According to HSE06-D3(BJ)//r2SCAN+rVV10, the reaction [C4H9S]* + HfCl4 → Cl* + [C4H9S]HfCl3 at a full inhibitor layer of butanethiol (bound by BuSH + NH2* → C4H9S* + NH3; 3.8 per nm²), less one molecule per cell, on aminated m-HfO2(001) slab carrying bridge-bonded NH2 (3.8 nm⁻²) and bridge-bonded OH (3.8 nm⁻²) (1.06 nm² cell) (remark: not checked against measurements; in the adsorbed product the ligand only bridges to the surface; the slab has a lower form) has a reaction energy to the adsorbed products, relative to the separated reactants of -1.59 eV. According to transition-state theory on r2SCAN+rVV10, the reaction Ru(EtCp)2 → C14H17Ru* + H* (by C-H scission; Ru(EtCp)2 = bis(ethylcyclopentadienyl)ruthenium) at a full inhibitor layer of aniline (bound by aniline → C6H6N* + ½ H2; 3.9 per nm²), less one molecule per cell, on Cu(100) (clean surface) (1.01 nm² cell, gas at 10 Pa) (remark: not checked against measurements; assumes that the H is carried off; crowded by its periodic images; the inhibitors move aside, over an unknown barrier; with estimated vibrations) has a log10 of the net rate per site in s⁻¹ at 150 °C, ignoring competing reactions of -7.1, a log10 of the net rate per site in s⁻¹ at 250 °C, ignoring competing reactions of -5.9 and a log10 of the net rate per site in s⁻¹ at 350 °C, ignoring competing reactions of -5.0. At the optB88-vdW//r2SCAN+rVV10 level, AlCl3 adsorbed on a full inhibitor layer of butanethiol (bound by BuSH → C4H9S* + ½ H2; 6.1 per nm²) on W(110) (clean surface) (1.48 nm² cell) (remark: not checked against measurements) shows a molecular adsorption energy (negative if bound) of -0.49 eV. At the r2SCAN+rVV10 level, the reaction Y(MeCp)3 → C18H20Y* + H* (by C-H scission, with the H going to the surface's N; Y(MeCp)3 = tris(methylcyclopentadienyl)yttrium) on pristine (100) surface of TiN (1.16 nm² cell) shows a transition-state Bader charge of the reacting Ti atom of 1.85 e, a transition-state Bader charge of the reacting N atom of -1.73 e, a transition-state Bader charge of the reacting C atom of -0.31 e and a transition-state Bader charge of the reacting H atom of 0.33 e. According to transition-state theory on r2SCAN+rVV10, the reaction O-H* + RuCpEt(CO)2 → O-Ru(C5H5)(CO)2* + C2H6 (RuCpEt(CO)2 = dicarbonyl(cyclopentadienyl)(ethyl)ruthenium) at a full inhibitor layer of bis(dimethylamino)dimethylsilane (bound by SiMe2(NMe2)2 + H* → SiC4H12N* + C2H7N; 2.1 per nm²) on amorphous SiO2 film surface with an areal OH density of 4.1/nm² (1.45 nm² cell, gas at 10 Pa) (remark: not checked against measurements; a structure isn't fully relaxed; from a constrained structure, not a true saddle; one patch of a glass that a learned potential made; the slab has a lower form; with estimated vibrations) has a log10 of the attempt frequency for reaction from the adsorbed state in s⁻¹ at 250 °C of 12.8 and a log10 of the surface reaction rate constant relative to the adsorbed state, k in s⁻¹, T = 250 °C of -20.4. At the rev-vdW-DF2//r2SCAN+rVV10 level, the reaction [C6H5N]H* + Si(NCO)4 → [C6H5N]Si(NCO)3* + HNCO at a full inhibitor layer of aniline (bound by aniline → C6H6N* + ½ H2; 2.6 per nm²) on Mo(110) (clean surface) (1.54 nm² cell) (remark: not checked against measurements) shows a reaction energy to the adsorbed products, relative to the separated reactants of 0.53 eV and an overall reaction energy, separated reactants to separated products of 0.21 eV. According to optB88-vdW//r2SCAN+rVV10, the reaction Hf(NMe2)4 → Hf(NMe2)3* + NMe2* (Hf(NMe2)4 = tetrakis(dimethylamido)hafnium) at a full inhibitor layer of p-toluidine (bound by toluidine → C7H8N* + ½ H2; 1.9 per nm²) on Ru(0001) (clean surface) (1.57 nm² cell) (remark: not checked against measurements; from a constrained structure, not a true saddle; the inhibitors move aside, over an unknown barrier) has an ETS − E(separated reactants) of 0.61 eV, an activation barrier from the adsorbed state of 1.63 eV and a shift of the transition-state energy by the inhibitor, inhibited less uninhibited surface, each at its best site of 3.17 eV.